| Formula | Method | Interface energy [J/m²] |
|---|---|---|
| SnP3 on SiGe(110) | r2SCAN | 0.68 |